First-principles data

Si, substitutional B impurity neighboring interstitial Ni, charge 0, spin 1/2, about Cs symmetry, nucleus: Si with 4 Si at 2.36 to 2.40 Å and 1 Ni at 2.77 Å, 2.77 Å from the atom with the most spin | PBEsol on HSE06 geometries (remark: another electronic state than HSE06's; the isotropic part lacks core polarization) | ²⁹Si Fermi contact term: -0.53 MHz | ²⁹Si anisotropic hyperfine parameter b (with A∥ = a + 2b): 0.65 MHz
4H-SiC, F replacing C neighboring Sc replacing Si, 4H polytype, charge +1, spin 1/2, on the hexagonal site of C and the quasi-cubic site of Si, about Cs symmetry, nucleus: Si with 4 C at 1.87 to 1.90 Å, 2.89 Å from the atom with the most spin | DD-PBE0 on HSE06 geometries (remark: the isotropic part lacks core polarization) | ²⁹Si Fermi contact term: -38.9 MHz | ²⁹Si anisotropic hyperfine parameter b (with A∥ = a + 2b): -3.60 MHz